DFT results

When an O atom (bonded to 2 Ga and 1 Zn; 3.68 Å from the defect) at interstitial H (charge -1; as a hydroxyl; nearest metals Zn at 2.4 Å, Ga at 2.4 Å, Ga at 2.4 Å, Zn at 2.5 Å and Ga at 2.6 Å) in amorphous ternary oxide containing gallium and zinc in a mole ratio of 2 to 1 is calculated with LAK on r2SCAN geometries (remark: such values missed their lab check; a learned potential made the glass; metals trap two of the electrons; includes a lasting rearrangement of the glass), the oxygen-17 quadrupolar coupling C_Q is 5.31 MHz.
We ran LAK on r2SCAN geometries on an O atom (bonded to 2 In and 2 Ga; 3.16 Å from the defect) at an O vacancy holding two H (charge +2; as one H on metal and a hydroxyl; the missing O was bonded to 3 Ga; nearest metals Ga at 1.8 Å, Ga at 2.3 Å, Ga at 2.7 Å, Ga at 3.0 Å and Ga at 3.0 Å) in amorphous ternary oxide containing indium and gallium in a mole ratio of 1 to 2 (remark: such values missed their lab check; a learned potential made the glass; the sign means little, as η is near 1) and found that its oxygen-17 quadrupolar coupling C_Q is 2.19 MHz.
When an O atom (bonded to 1 In, 1 Ga and 1 Zn; 3.07 Å from the defect) at an O vacancy (charge +2; the missing O was bonded to 2 Ga and 2 Zn; nearest metals Ga at 2.1 Å, Zn at 2.2 Å, Zn at 2.4 Å, Ga at 2.4 Å and Zn at 3.2 Å) in amorphous In-Ga-Zn-O (In:Ga:Zn = 2:1:3) is calculated with HSE06 on r2SCAN geometries (remark: such values missed their lab check; a learned potential made the glass), the oxygen-17 quadrupolar coupling C_Q is 6.05 MHz.
When an O atom (bonded to 3 In and 1 Zn; 2.66 Å from the defect) at an O vacancy (charge +2; the missing O was bonded to 1 In and 3 Zn; nearest metals Zn at 1.9 Å, Zn at 2.3 Å, Zn at 2.4 Å, In at 2.5 Å and In at 3.3 Å) in amorphous In-Zn oxide (In:Zn = 2:1) is calculated with r2SCAN (remark: such values missed their lab check; a learned potential made the glass), the oxygen-17 quadrupolar coupling C_Q is 1.75 MHz and the electric field gradient asymmetry parameter is 0.53.
When an O atom (bonded to 1 In and 2 Zn; to 4 Zn without the defect; 1.76 Å from the defect) at an O vacancy (charge +2; the missing O was bonded to 2 In and 2 Zn; nearest metals In at 2.2 Å, Zn at 2.2 Å, In at 2.4 Å, Zn at 2.5 Å and Zn at 3.2 Å) in amorphous ternary oxide containing indium and zinc in a mole ratio of 1 to 5 is calculated with r2SCAN (remark: such values missed their lab check; a learned potential made the glass; the structure isn't a minimum in HSE06; the sign means little, as η is near 1), the oxygen-17 quadrupolar coupling C_Q is 3.11 MHz and the electric field gradient asymmetry parameter is 0.90.
When an O atom (bonded to 3 Ga; 3.82 Å from the defect) at interstitial H (charge +1; as a hydroxyl; nearest metals Ga at 2.3 Å, In at 2.4 Å, Ga at 2.5 Å, In at 2.7 Å and Ga at 2.8 Å) in amorphous In-Ga oxide (In:Ga = 1:5) is calculated with HSE06 on r2SCAN geometries (remark: such values missed their lab check; a learned potential made the glass), the oxygen-17 quadrupolar coupling C_Q is 5.79 MHz.
When an O atom (bonded to 2 In and 2 Ga; to 1 In and 2 Ga without the defect; 3.30 Å from the defect) at an O vacancy with one H 2.8 Å away (charge -1; as H on metal; the missing O was bonded to 2 In and 2 Ga; the metals nearest to the vacant site are In at 1.8 Å, Ga at 1.9 Å, In at 2.2 Å, Ga at 2.5 Å and Ga at 3.6 Å) in amorphous ternary oxide containing indium and gallium in a mole ratio of 2 to 1 is calculated with LAK on r2SCAN geometries (remark: such values missed their lab check; a learned potential made the glass; metals trap two of the electrons, and in HSE06 such forms are almost never as stable as charge +1; includes a lasting rearrangement of the glass), the oxygen-17 quadrupolar coupling C_Q is 1.74 MHz.
We ran LAK on r2SCAN geometries on an O atom (bonded to 3 Ga; 4.00 Å from the defect) at interstitial H (charge +1; as a hydroxyl; nearest metals Zn at 2.3 Å, Zn at 2.4 Å, Zn at 2.4 Å, Zn at 2.6 Å and Ga at 3.6 Å) in amorphous ternary oxide containing gallium and zinc in a mole ratio of 1 to 1 (remark: such values missed their lab check; a learned potential made the glass) and found that its oxygen-17 quadrupolar coupling C_Q is 4.46 MHz.
We ran r2SCAN on an O atom (neighbours Ga at 1.96 Å (which has 5 O), In at 2.15 Å (5 O), In at 2.21 Å (4 O), In at 2.31 Å (6 O); 2.65 Å from the defect) at an O vacancy holding one H (charge +1; as H on metal; the missing O was bonded to 2 In and 1 Ga; nearest metals Ga at 1.7 Å, In at 2.2 Å, In at 2.3 Å, In at 3.6 Å and In at 3.7 Å) in amorphous ternary oxide containing indium and gallium in a mole ratio of 1 to 1 (remark: such values missed their lab check; a learned potential made the glass) and found that its oxygen-17 quadrupolar coupling C_Q is -2.63 MHz and its electric field gradient asymmetry parameter is 0.80.
We ran r2SCAN on an O atom (bonded to 3 Ga at 1.87 to 2.02 Å) in amorphous In-Ga-Zn oxide (In:Ga:Zn = 1:4:1) (defect-free, quenched sample 5) (remark: such values missed their lab check; a learned potential made the glass) and found that its oxygen-17 quadrupolar coupling C_Q is 5.06 MHz and its electric field gradient asymmetry parameter is 0.57.
We ran HSE06 on r2SCAN geometries on an O atom (bonded to 1 In, 1 Ga and 2 Zn at 1.87 to 2.14 Å) (the lower in coupling of 2 such) in amorphous In-Ga-Zn-O (In:Ga:Zn = 1:1:4) (sample 5, generated by quenching, no defect introduced) (remark: such values missed their lab check; a learned potential made the glass) and found that its oxygen-17 quadrupolar coupling C_Q is -2.64 MHz.
When an O atom (bonded to 1 In, 1 Ga and 1 Zn; 3.00 Å from the defect) at an O vacancy holding one H (charge -1; as H on metal; the missing O was bonded to 1 In, 1 Ga and 2 Zn; nearest metals Zn at 1.3 Å, Ga at 1.9 Å, Zn at 1.9 Å, In at 2.6 Å and Ga at 3.2 Å) in amorphous InGaZnO4 (cooled at 3 K/ps) is calculated with LAK on r2SCAN geometries (remark: such values missed their lab check; a learned potential made the glass; it may ionize in a larger cell; metals trap two of the electrons, and in HSE06 such forms are almost never as stable as charge +1), the oxygen-17 quadrupolar coupling C_Q is 3.46 MHz.
When an O atom (bonded to 3 In and 1 Ga; 2.95 Å from the defect) at an O vacancy holding one H (charge +1; as H on metal; the missing O was bonded to 3 In and 1 Ga; nearest metals Ga at 1.8 Å, In at 2.2 Å, In at 2.5 Å, In at 2.8 Å and In at 3.6 Å) in amorphous In-Ga-Zn-O (In:Ga:Zn = 10:1:1) is calculated with HSE06 on r2SCAN geometries (remark: such values missed their lab check; a learned potential made the glass; the structure isn't a minimum in HSE06), the oxygen-17 quadrupolar coupling C_Q is -2.87 MHz.
When an O atom (bonded to 3 Ga; 2.64 Å from the defect) at an O vacancy with one H 3.0 Å away (charge -1; as H on metal; the missing O was bonded to 2 Ga and 1 Zn; the metals nearest to the vacant site are Zn at 1.8 Å, In at 2.0 Å, In at 2.5 Å, Ga at 3.3 Å and Ga at 3.5 Å) in amorphous In-Ga-Zn-O (In:Ga:Zn = 2:3:1) is calculated with LAK on r2SCAN geometries (remark: such values missed their lab check; a learned potential made the glass; metals trap two of the electrons, and in HSE06 such forms are almost never as stable as charge +1; includes a lasting rearrangement of the glass), the oxygen-17 quadrupolar coupling C_Q is 5.76 MHz.
We ran HSE06 on r2SCAN geometries on an O atom (bonded to 4 In; 3.41 Å from the defect) at an O vacancy (charge +2; the missing O was bonded to 2 In and 1 Ga; nearest metals Ga at 1.8 Å, In at 2.0 Å, In at 2.5 Å, In at 3.4 Å and Zn at 3.5 Å) in amorphous In-Ga-Zn-O (In:Ga:Zn = 3:1:1) (remark: such values missed their lab check; a learned potential made the glass; includes a lasting rearrangement of the glass; the sign means little, as η is near 1) and found that its oxygen-17 quadrupolar coupling C_Q is 0.88 MHz.
When an O atom (bonded to 2 In and 1 Zn at 1.98 to 2.05 Å) in amorphous In-Ga-Zn-O (In:Ga:Zn = 5:1:3) (sample 5, generated by quenching, no defect introduced) is calculated with HSE06 on r2SCAN geometries (remark: such values missed their lab check; a learned potential made the glass), the oxygen-17 quadrupolar coupling C_Q is 5.63 MHz.
When an O atom (bonded to 4 Ga at 1.92 to 2.24 Å) in amorphous Ga2O3 (sample 5, generated by quenching, no defect introduced) is calculated with HSE06 on r2SCAN geometries (remark: such values missed their lab check; a learned potential made the glass; the sign means little, as η is near 1), the oxygen-17 quadrupolar coupling C_Q is 2.75 MHz.
When an O atom (bonded to 3 In and 1 Ga; 3.98 Å from the defect) at an O vacancy with one H 6.8 Å away (charge +1; as H on metal; the missing O was bonded to 2 In, 1 Ga and 1 Zn; the metals nearest to the vacant site are Zn at 1.9 Å, In at 1.9 Å, Ga at 2.3 Å, In at 2.5 Å and In at 3.4 Å) in amorphous In-Ga-Zn oxide (In:Ga:Zn = 3:2:1) is calculated with LAK on r2SCAN geometries (remark: such values missed their lab check; a learned potential made the glass; includes a lasting rearrangement of the glass), the oxygen-17 quadrupolar coupling C_Q is 1.93 MHz.
When an O atom (bonded to 2 In and 1 Zn at 1.95 to 2.09 Å) in amorphous ternary oxide containing indium and zinc in a mole ratio of 5 to 1 (sample 5, generated by quenching, no defect introduced) is calculated with r2SCAN (remark: such values missed their lab check; a learned potential made the glass), the oxygen-17 quadrupolar coupling C_Q is 4.50 MHz and the electric field gradient asymmetry parameter is 0.19.
We ran r2SCAN on an O atom (bonded to 1 In, 1 Ga and 2 Zn; to 1 Ga and 2 Zn without the defect; 2.96 Å from the defect) at an O vacancy with one H 2.2 Å away (charge -1; as H on metal; the missing O was bonded to 1 In and 3 Zn; the metals nearest to the vacant site are Zn at 1.5 Å, In at 1.9 Å, Zn at 2.4 Å, Zn at 2.5 Å and Zn at 3.7 Å) in amorphous In-Ga-Zn-O (In:Ga:Zn = 2:1:2) (remark: such values missed their lab check; a learned potential made the glass; metals trap two of the electrons, and in HSE06 such forms are almost never as stable as charge +1) and found that its oxygen-17 quadrupolar coupling C_Q is -2.11 MHz and its electric field gradient asymmetry parameter is 0.32.
When an O atom (of a hydroxyl; neighbours Ga at 1.93 Å (which has 5 O), In at 2.25 Å (6 O); H at 0.971 Å; 0.97 Å from the defect) at interstitial H (charge +1; as a hydroxyl; nearest metals Ga at 2.3 Å, Ga at 2.6 Å, In at 2.7 Å, Zn at 3.2 Å and In at 3.2 Å) in amorphous In-Ga-Zn oxide (In:Ga:Zn = 4:1:1) is calculated with HSE06 on r2SCAN geometries (remark: such values missed their lab check; a learned potential made the glass; the sign means little, as η is near 1), the oxygen-17 quadrupolar coupling C_Q is 6.30 MHz and the electric field gradient asymmetry parameter is 0.97.
We ran LAK on r2SCAN geometries on an O atom (bonded to 3 Ga; 3.12 Å from the defect) at an O vacancy holding two H (charge +2; as one H on metal and a hydroxyl; the missing O was bonded to 2 Ga and 1 Zn; nearest metals Ga at 1.8 Å, Ga at 2.1 Å, Zn at 2.5 Å, Ga at 2.9 Å and Ga at 3.1 Å) in amorphous ternary oxide containing gallium and zinc in a mole ratio of 5 to 1 (remark: such values missed their lab check; a learned potential made the glass) and found that its oxygen-17 quadrupolar coupling C_Q is 4.58 MHz.
We ran r2SCAN on an O atom (bonded to 1 Ga and 2 Zn; 3.70 Å from the defect) at an O vacancy (charge +2; the missing O was bonded to 1 Ga and 3 Zn; nearest metals Ga at 2.1 Å, Zn at 2.4 Å, Zn at 2.4 Å, Zn at 2.6 Å and Zn at 3.3 Å) in amorphous Ga-Zn oxide (Ga:Zn = 1:2) (remark: such values missed their lab check; a learned potential made the glass; includes a lasting rearrangement of the glass) and found that its oxygen-17 quadrupolar coupling C_Q is 4.95 MHz and its electric field gradient asymmetry parameter is 0.35.
We ran HSE06 on r2SCAN geometries on an O atom (bonded to 4 Zn at 1.90 to 2.00 Å) in amorphous ternary oxide containing indium and zinc in a mole ratio of 1 to 2 (sample 7, generated by quenching, no defect introduced) (remark: such values missed their lab check; a learned potential made the glass; the sign means little, as η is near 1) and found that its oxygen-17 quadrupolar coupling C_Q is -1.46 MHz.
We ran r2SCAN on an O atom (bonded to 2 Ga and 1 Zn; 3.06 Å from the defect) at interstitial H (charge -1; as H on metal; nearest metals Ga at 1.5 Å, Ga at 2.6 Å, Ga at 2.8 Å, Ga at 3.4 Å and Zn at 3.4 Å) in amorphous In-Ga-Zn-O (In:Ga:Zn = 1:2:1) (remark: such values missed their lab check; a learned potential made the glass; usually not the lowest form at this charge; includes a lasting rearrangement of the glass) and found that its oxygen-17 quadrupolar coupling C_Q is 4.62 MHz and its electric field gradient asymmetry parameter is 0.31.
We ran LAK on r2SCAN geometries on an O atom (bonded to 1 In and 3 Zn; 3.37 Å from the defect) at interstitial H (charge -1; as a hydroxyl; nearest metals Zn at 2.4 Å, Zn at 2.4 Å, Zn at 2.7 Å, Zn at 2.8 Å and Zn at 2.9 Å) in amorphous ternary oxide containing indium and zinc in a mole ratio of 1 to 3 (remark: such values missed their lab check; a learned potential made the glass; it may ionize in a larger cell; metals trap two of the electrons, and in HSE06 such forms are almost never as stable as charge +1; includes a lasting rearrangement of the glass) and found that its oxygen-17 quadrupolar coupling C_Q is -2.86 MHz.
When an O atom (bonded to 2 Ga and 1 Zn; 3.30 Å from the defect) at interstitial H (charge +1; as a hydroxyl; nearest metals Zn at 2.4 Å, Ga at 2.5 Å, Zn at 2.6 Å, Ga at 2.6 Å and Zn at 2.8 Å) in amorphous ternary oxide containing gallium and zinc in a mole ratio of 1 to 5 is calculated with r2SCAN (remark: such values missed their lab check; a learned potential made the glass), the oxygen-17 quadrupolar coupling C_Q is 5.53 MHz and the electric field gradient asymmetry parameter is 0.81.
We ran r2SCAN on an O atom (bonded to 1 In and 2 Ga at 1.82 to 2.15 Å) in amorphous In-Ga-Zn-O (In:Ga:Zn = 1:3:2) (sample 6, generated by quenching, no defect introduced) (remark: such values missed their lab check; a learned potential made the glass) and found that its oxygen-17 quadrupolar coupling C_Q is 4.22 MHz and its electric field gradient asymmetry parameter is 0.63.
When an O atom (bonded to 4 In at 2.16 to 2.60 Å) in amorphous In2O3 (sample 5, generated by quenching, no defect introduced) is calculated with HSE06 on r2SCAN geometries (remark: such values missed their lab check; a learned potential made the glass), the oxygen-17 quadrupolar coupling C_Q is -2.70 MHz.
We ran HSE06 on r2SCAN geometries on an O atom (bonded to 4 In; 2.94 Å from the defect) at an O vacancy (charge 0; the missing O was bonded to 4 In; nearest metals In at 1.7 Å, In at 2.2 Å, In at 2.4 Å, In at 2.8 Å and In at 3.3 Å) in amorphous ternary oxide containing indium and gallium in a mole ratio of 3 to 1 (remark: such values missed their lab check; a learned potential made the glass; it may ionize in a larger cell) and found that its oxygen-17 quadrupolar coupling C_Q is 2.25 MHz.
When an O atom (bonded to 2 Ga and 1 Zn; 3.29 Å from the defect) at an O vacancy holding one H (charge +1; as H on metal; the missing O was bonded to 2 Ga and 2 Zn; nearest metals Zn at 1.8 Å, Ga at 1.9 Å, Ga at 2.4 Å, Zn at 2.4 Å and Ga at 3.5 Å) in amorphous In-Ga-Zn-O (In:Ga:Zn = 1:3:6) is calculated with r2SCAN (remark: such values missed their lab check; a learned potential made the glass), the oxygen-17 quadrupolar coupling C_Q is 4.67 MHz and the electric field gradient asymmetry parameter is 0.84.
We ran HSE06 on r2SCAN geometries on an O atom (bonded to 2 In and 2 Ga; 3.44 Å from the defect) at an O vacancy with one H 2.0 Å away (charge -1; as H on metal; the missing O was bonded to 3 In; the metals nearest to the vacant site are In at 1.7 Å, In at 1.7 Å, In at 2.2 Å, Ga at 3.6 Å and Ga at 3.6 Å) in amorphous In-Ga-Zn-O (In:Ga:Zn = 3:1:2) (remark: such values missed their lab check; a learned potential made the glass; metals trap two of the electrons, and in HSE06 such forms are almost never as stable as charge +1) and found that its oxygen-17 quadrupolar coupling C_Q is -2.87 MHz.